Simulation summary

formula & space group & system & method & remark & result \\
\hline
bare rutile GeO2(110) & - & ordered monolayer of the phosphonic acid C4H11O3P (R-PO(OH)2 → RPO3H* + H*, R = butyl, H* on a surface anion), 4.2 molecules per nm², 3 per cell & BEEF-vdW on rev-vdW-DF2 geometries & this kind of calculation missed its lab check; sensitive to the slab's thickness; such changes were mostly too negative; not every molecule is bonded to the surface; protons moved, so the layer isn't quite the equation's product & change in work function on coating (the step in the vacuum level, with no band bending) -2.61 eV \\
pristine β-Si3N4(0001) & - & C atom (in C12H9Co2O6; bonded to O and Co; C-O 1.23 Å, C-Co 1.66 Å) of reacted dicobalt hexacarbonyl tert-butylacetylene (split into C12H9Co2O6 (on N and Si) and H (on N)), coverage 0.67 per nm² & r2SCAN+rVV10 & the surface is metastable, as it has a lower form; other products may be lower & height above the adsorbate-free surface's top heavy atom 1.6 Å \\
the aqueous reaction SiF3(Ge(GeH3)3) + H2O → SiF3(OH) + GeH(GeH3)3 & - & undissociated molecules at 1 mol/L in pure water, no explicit solvent & ωB97M-V/SMD//B3LYP-D4 & checked against only a few measurements & Gibbs energy of reaction at 25 °C -87.8 kJ/mol; electronic energy of reaction -64.7 kJ/mol \\
hexafluoroacetylacetone (enol) adsorbed on bare TiN(111), ending in Ti & - & coverage 1.08 per nm², intact & r2SCAN+rVV10 & the slab's magnetism is unchecked; the slab's magnetism is probably much exaggerated; at best metastable, as a reacted form is lower in r2SCAN+rVV10 & deformation energy of the surface 0.19 eV; deformation energy of the adsorbate 4.47 eV; interaction energy of the deformed adsorbate and surface -9.89 eV; nonlocal dispersion term of the adsorption energy -0.73 eV \\
ordered AlSb0.5As0.5 & P-4m2 & Ge_{Sb} defect, an ordered alloy, in the growth that favours it most, with chemical potentials relative to the elements of 0 eV for Ge and -0.48 eV for Sb & r2SCAN+rVV10 with HSE06 band edges & the defect may not keep this charge in a larger cell; not checked against measurements & formation energy with Fermi level at valence band top (charge +1) 1.25 eV \\
amorphous InGaZnO4 with 6.9 OH per nm² & - & band of the bend of OH bonded to Ga (the lower in wavenumber of 2 such; one mode per cell) at the reacting site before the step O-H* + O-AlMe2* → (O)2AlMe* + CH4 (earlier: AlMe3 monomer binds at O-H and loses Me as CH4), 1.2 nm² cell & DFT (PBEsol) & such values missed their lab check in r2SCAN+rVV10; one small patch, and a learned potential made the glass & harmonic wavenumber 847 cm-1 \\
In-substituted wurtzite GaN (8.33% cation-site substitution) & - & (0001) film at -2% biaxial strain, one quasi-random Ga44In4N48 cell, uniform polarization reversal through the layered hexagonal structure & r2SCAN+rVV10 & - & volume per cation site (at the transition state) 23.91 Å³; c/a ratio (at the transition state) 1.779; calculated band gap (at the transition state) 2.14 eV \\
niobium nitride (NbN) & Fm-3m & under a constant hydrostatic tension of 2 GPa, in shear on (110) along [1-10], other stresses relaxed, stress and strain counted from the hydrostatic state & DFT (r2SCAN) & in r2SCAN the structure is unstable, or nearly so, even before it's strained & volume change (at 1.4% shear strain) 0.0 %; volume change (at 3.5% shear strain) 0.2 %; volume change (at 7% shear strain) 0.8 %; volume change (at 10.5% shear strain) 1.8 %; volume change (at 14% shear strain) 3.1 %; volume change (at 17.5% shear strain) 4.7 % \\